Simulation summary

Q: What does r²SCAN+rVV10 with HSE06 band edges give for a cubic Ba2MgWO6(100)/orthorhombic RuAs2(010) stack?
A: The ΔEv (Ba2MgWO6 relative to RuAs2) is -1.08 eV and the ΔEc (Ba2MgWO6 relative to RuAs2) is 2.21 eV.

Q: What does r²SCAN+rVV10 give for hexagonal AuSn(10-10) on top of orthorhombic PtGe2(010)?
A: The ideal work of separation (W_sep) is 1.77 J/m2, the shortest nearest-neighbor distance across the interface is 2.56 Å and the Φ(AuSn) − Φ(PtGe2) is -0.25 eV.